compound, symmetry, case, method, remark, formation energy [eV]
O5 Sr2 Ti2, P4/mmm, "neutral O vacancy defect (site 1 of 2), 36-atom cell, from the pure elements", DFT-HSE06, doubtful: it includes the strain energy of another functional's geometry, 5.04
Na3 O1 P1 S3, Cmc2_1, "neutral H at an interstitial site, 32-atom cell, from the pure elements", DFT-PBEsol, -, 1.65
TiPt2S3Se3, Cm, "neutral Se-on-Pt antisite (next to 3 S and 3 Se), 27-atom cell, from the pure elements", rVV10, -, 1.65
ordered Sn0.125Ge0.8125Si0.0625, P3m1, "neutral Sn on the Ge site (site 9 of 13), 48-atom cell, from the pure elements", SCAN+rVV10, doubtful: it includes the strain energy of another functional's geometry, 0.14
InAl3As4, I212121, "neutral As vacancy (next to 4 Al), 32-atom cell, from the pure elements", DFT-r2SCAN, -, 4.51
ordered MgBr0.5I1.5, Pm, "neutral I vacancy defect (site 1 of 3), 24-atom cell, from the pure elements", r2SCAN+D3(BJ), -, 3.82
Hf1 S2 Te2 Zr1, -, "neutral Te vacancy defect in a sheet, 36-atom cell, from the pure elements", DFT-PBEsol, -, 1.98
PtPd12Sn3, P4/mmm, "neutral Pd vacancy (site 1 of 5), 32-atom cell, from the pure elements", DFT-PBEsol, -, 1.47
Co1 Mo1 P2, P6_3/mmc, "neutral Co vacancy defect, 32-atom cell, from the pure elements", SevenNet-l3i5 (machine-learned potential), -, 0.81
ordered Mg0.5Cd0.5S, Pmc2_1, "neutral Cd on the Mg site, 32-atom cell, from the pure elements", DFT-PBEsol, -, 1.58
Al1 Ga3 In4 P8, Pm, "neutral In on the Ga site (site 2 of 3), 32-atom cell, from the pure elements", r2SCAN+rVV10+SOC, doubtful: it includes the strain energy of another functional's geometry, 0.30
As1 H2 Mn1 O5, C2/c, "neutral As vacancy defect, 36-atom cell, from the pure elements", SCAN+rVV10, not the ground state; doubtful: it includes the strain energy of another functional's geometry, 9.36
ordered Cd0.4Zn0.6Te, R3m, "neutral Cd on the Te site (site 3 of 5), 40-atom cell, from the pure elements", DFT-r2SCAN, -, 3.22
Mg3 O4 V1, P2/c, "neutral vanadium on the Mg site (site 2 of 3), 32-atom cell, from the pure elements", BEEF-vdW, doubtful: it includes the strain energy of another functional's geometry, 2.36
Ni6In2C, Fm-3m, "neutral In vacancy, 36-atom cell, from the pure elements", TM, doubtful: it includes the strain energy of another functional's geometry, 2.74
Ag1 Cr4 S8 Zn1, I-4m2, "neutral Zn on the Cr site, 28-atom cell, from the pure elements", DFT-r2SCAN, doubtful: it includes the strain energy of another functional's geometry, 2.06